Simulation summary

compound, case, method, remark, result
"freestanding ZrO2 membrane with (110) faces and 12 cation layers, derived from the monoclinic P21/c polymorph", clean slab, r2SCAN+rVV10, not checked against measurements, "layer-averaged bond length for cation layer 1 (layer 1 outermost, both faces averaged) 2.079 Å; layer-averaged bond length for cation layer 2 (layer 1 outermost, both faces averaged) 2.137 Å; layer-averaged bond length for cation layer 3 (layer 1 outermost, both faces averaged) 2.135 Å; layer-averaged bond length for cation layer 4 (layer 1 outermost, both faces averaged) 2.141 Å; layer-averaged bond length for cation layer 5 (layer 1 outermost, both faces averaged) 2.142 Å; layer-averaged bond length for cation layer 6 (layer 1 outermost, both faces averaged) 2.142 Å"
"freestanding HfO2 membrane with (110) faces and 3 cation layers, derived from the monoclinic P21/c polymorph", clean slab, r2SCAN+rVV10, not checked against measurements; it may have no barrier to the lower form; only metastable, avg. bond length (cation layer no. 1 from the higher-vacuum-level surface) 2.063 Å; avg. bond length (cation layer no. 2 from the higher-vacuum-level surface) 2.130 Å; avg. bond length (cation layer no. 3 from the higher-vacuum-level surface) 2.034 Å